Simulation summary

Within DFT (LDA), the TaRu5 (0001) surface in P-62m, No. 189 is found to have an E_surf of 2.9 J/m2.